Computed values

1. gas-phase ligand exchange Rh(acac)(cod) + AlCl3 → Rh(cod)Cl + Al(acac)Cl2, acac: acetylacetonate, cod: 1,5-cyclooctadiene: ωB97M-V//ωB97X-D3(BJ) Eckart tunneling factor at the highest transition state (100 °C) 1, Eckart tunneling factor at the highest transition state (200 °C) 1, Eckart tunneling factor at the highest transition state (300 °C) 1, Eckart tunneling factor at the highest transition state (400 °C) 1
2. the gas-phase protolysis Hf(CH3O)3I + HI → Hf(CH3O)2I2 + CH3OH: ωB97M-V//ωB97X-D3(BJ) Eckart tunneling factor at the highest transition state (100 °C) 1, Eckart tunneling factor at the highest transition state (200 °C) 1, Eckart tunneling factor at the highest transition state (300 °C) 1, Eckart tunneling factor at the highest transition state (400 °C) 1
3. ligand-exchange pathway from WOF4 + BCl3 to WOClF3 + BCl2F in the gas phase: ωB97M-V//ωB97X-D3(BJ) Eckart tunneling factor at the highest transition state (100 °C) 1, Eckart tunneling factor at the highest transition state (200 °C) 1, Eckart tunneling factor at the highest transition state (300 °C) 1, Eckart tunneling factor at the highest transition state (400 °C) 1
4. protolytic elimination of CH4 from W(CH3)5F + HF to form W(CH3)4F2 in the gas phase: ωB97M-V//ωB97X-D3(BJ) Eckart tunneling factor at the highest transition state (100 °C) 1.5, Eckart tunneling factor at the highest transition state (200 °C) 1.3, Eckart tunneling factor at the highest transition state (300 °C) 1.2, Eckart tunneling factor at the highest transition state (400 °C) 1.1